DFT results

Hg5BiTe6 (space group P1) (close pair) was studied in DFT (PBEsol), where its minimum distance between the two bismuth atoms equals 4.438 angstrom.